| Formula | Symmetry | System | Theory | Remark | Formation energy E_f [eV] |
|---|---|---|---|---|---|
| Si5C4Ge | Cm, #8 | neutral missing C atom (site 3 of 4), relative to the pure elements, supercell of 30 atoms | vdW-DF2 | doubtful: it includes the strain energy of another functional's geometry | 2.47 |
| ZrNbN2 | Pmma | neutral C interstitial, 32-atom cell, from the pure elements | PET-OMAD-S (machine-learned potential) | - | 4.75 |
| Na2Si2Se5 | Cmcm, #63 | neutral interstitial H, relative to the pure elements, supercell of 36 atoms | DFT-PBE | doubtful: it includes the strain energy of another functional's geometry | 2.17 |
| SnCdSeTe | R3m, #160 | neutral missing Sn atom, relative to the pure elements, supercell of 28 atoms | DFT (r2SCAN) | - | 0.42 |